{"formula": "SnSiCrO₆", "sg": "R3, #146", "xc": "rev-vdW-DF2", "magnetic moment per atom [μ_B/atom]": 0.22}
{"formula": "Cs₂AgCoF₆", "sg": "Fm3̄m, #225", "xc": "HSE06", "magnetic moment per atom [μ_B/atom]": 0.40}
{"formula": "VSnSe₄", "sg": "P3̄m1, #164", "case": "fixed VSnS₄ cell", "xc": "PBE+D3(BJ)", "magnetic moment per atom [μ_B/atom]": 0.16}
{"formula": "LiNi₂AlO₄", "sg": "P4/nmm, #129", "xc": "r²SCAN", "magnetic moment per atom [μ_B/atom]": 0.00}
{"formula": "VMn₂BAs", "sg": "Cmcm, #63", "xc": "GGA-PBE", "magnetic moment per atom [μ_B/atom]": 0.88}
{"formula": "Ni₄N", "sg": "Pm3̄m, #221", "case": "+1% (110) biaxial strain", "xc": "LDA (VWN)", "magnetic moment per atom [μ_B/atom]": 0.24}
{"formula": "NaVCr₃O₈", "sg": "Cm, #8", "xc": "r²SCAN", "magnetic moment per atom [μ_B/atom]": 0.61}
{"formula": "Ca₂InCrO₅", "sg": "Ima2, #46", "xc": "r²SCAN", "magnetic moment per atom [μ_B/atom]": 0.00}